First-principles data

ordinary Si-Si bond in the interfacial region of SiO$_2$ on relaxed Si$_{0.75}$Ge$_{0.25}$(001), 1.3 Å into the Si0.75Ge0.25 from interface 2, at a site bonded to 2 O + 2 Si; HSE06 (remark: one site in one model; shallow levels aren't counted); stable charge across the gap of Si0.75Ge0.25: 0.00 e